DFT results

According to r²SCAN, TlLa2NbMo2O12 (P-1) (temperature: 300) has a lattice thermal conductivity in r2SCAN at 300 K in the best direction of 1.14 W/(m K), a mean lattice thermal conductivity with one isotope of each element at 300 K by the Boltzmann equation in r2SCAN of 0.95 W/(m K), a share of the heat-carrying phonons' scattering that is by four-phonon collisions at 300 K by the Boltzmann equation in r2SCAN of 22.5 %, a free path beyond which half of the heat is carried at 300 K by the Boltzmann equation in r2SCAN of 2.6 nm, a lattice thermal conductivity along a at 300 K by the Boltzmann equation in r2SCAN of 1.13 W/(m K) and a lattice thermal conductivity along b at 300 K by the Boltzmann equation in r2SCAN of 1.07 W/(m K).
At the r²SCAN level, Ba2Mg3F10 (C2/m, no. 12) (temperature: 300) shows a lattice thermal conductivity in r2SCAN at 300 K in the best direction of 1.90 W/(m K), a mean lattice thermal conductivity with one isotope of each element at 300 K by the Boltzmann equation in r2SCAN of 1.72 W/(m K), a share of the heat-carrying phonons' scattering that is by four-phonon collisions at 300 K by the Boltzmann equation in r2SCAN of 16.0 %, a free path beyond which half of the heat is carried at 300 K by the Boltzmann equation in r2SCAN of 10.8 nm, a lattice thermal conductivity along a at 300 K by the Boltzmann equation in r2SCAN of 1.82 W/(m K) and a lattice thermal conductivity along b at 300 K by the Boltzmann equation in r2SCAN of 1.90 W/(m K).
At the r²SCAN level, Ba3LaAlGeO8 (P21) shows a lattice thermal conductivity in r2SCAN at 300 K in the best direction of 1.14 W/(m K).
According to r²SCAN, Tl2Ba2Bi2Mg11F34 (P-1, no. 2) (temperature: 300) has a lattice thermal conductivity in r2SCAN at 300 K in the best direction of 1.37 W/(m K), a mean lattice thermal conductivity with one isotope of each element at 300 K by the Boltzmann equation in r2SCAN of 1.29 W/(m K), a share of the heat-carrying phonons' scattering that is by four-phonon collisions at 300 K by the Boltzmann equation in r2SCAN of 13.4 %, a free path beyond which half of the heat is carried at 300 K by the Boltzmann equation in r2SCAN of 18.2 nm, a lattice thermal conductivity along a at 300 K by the Boltzmann equation in r2SCAN of 1.25 W/(m K) and a lattice thermal conductivity along b at 300 K by the Boltzmann equation in r2SCAN of 1.34 W/(m K).
According to r²SCAN, BaCaMgWN4 (P21/c) has a lattice thermal conductivity in r2SCAN at 300 K in the best direction of 4.97 W/(m K).
At the r²SCAN level, SrMg2F6 (Pnma, no. 62) (temperature: 300) shows a lattice thermal conductivity in r2SCAN at 300 K in the best direction of 5.52 W/(m K), a mean lattice thermal conductivity with one isotope of each element at 300 K by the Boltzmann equation in r2SCAN of 4.44 W/(m K), a share of the heat-carrying phonons' scattering that is by four-phonon collisions at 300 K by the Boltzmann equation in r2SCAN of 5.0 %, a free path beyond which half of the heat is carried at 300 K by the Boltzmann equation in r2SCAN of 24.1 nm, a lattice thermal conductivity along a at 300 K by the Boltzmann equation in r2SCAN of 3.72 W/(m K) and a lattice thermal conductivity along b at 300 K by the Boltzmann equation in r2SCAN of 5.52 W/(m K).
According to r²SCAN, BaLa2Th(BO3)4 (P-1, no. 2) (temperature: 300) has a lattice thermal conductivity in r2SCAN at 300 K in the best direction of 2.27 W/(m K), a mean lattice thermal conductivity with one isotope of each element at 300 K by the Boltzmann equation in r2SCAN of 2.25 W/(m K), a share of the heat-carrying phonons' scattering that is by four-phonon collisions at 300 K by the Boltzmann equation in r2SCAN of 10.8 %, a free path beyond which half of the heat is carried at 300 K by the Boltzmann equation in r2SCAN of 25.7 nm, a lattice thermal conductivity along a at 300 K by the Boltzmann equation in r2SCAN of 2.05 W/(m K) and a lattice thermal conductivity along b at 300 K by the Boltzmann equation in r2SCAN of 1.99 W/(m K).